Simulation summary

Be substituting for Ga in GaN (charge 0, spin 1/2, about C3v symmetry, nucleus: Ga with 4 N at 1.95 to 1.97 Å, 5.13 Å from the atom with the most spin, mean of 3 alike) was studied in DFT-HSE06, where its nuclear quadrupole coupling constant (NQCC) of gallium-69 equals 3.21 MHz, its η_EFG equals 0.46, its atomic spin population (Voronoi partitioning) equals 0.002 electrons, its net p-electron spin within the atom's projector augmented-wave sphere equals 0.002 electrons and its d-orbital spin population in the atom's PAW sphere equals 0.001 electrons.